PBEsol run on trigonal Br6IrNaRb2 (space group No. 164) (remark: without LO-TO splitting) finished: highest Γ-point phonon frequency = 226 1/cm